DFT results

## Ti2Co3Sn2 (No. 160)
r²SCAN results
bulk modulus: 150 GPa

## Gd2Ni2Al (No. 71)
r²SCAN results
bulk modulus: 91 GPa

## TiMoB2 (No. 38)
r²SCAN results
bulk modulus: 276 GPa

## CdAs2 (I4122)
r2SCAN+rVV10 results
bulk modulus: 48 GPa

## Mn3Co4Ge (No. 139)
r²SCAN results
bulk modulus: 206 GPa

## ordered In0.5Ga0.5As0.5P0.5 (No. 160)
r²SCAN results
bulk modulus: 70 GPa

## MnP4O12 (No. 60)
r2SCAN+U results
bulk modulus: 25 GPa

## Pr3Rh2Sn2 (No. 57)
r²SCAN results
bulk modulus: 82 GPa